Task: estimate the r²SCAN result for B19 TiAu (remark: without LO-TO splitting).
Answer: highest Γ-point phonon frequency 207 cm⁻¹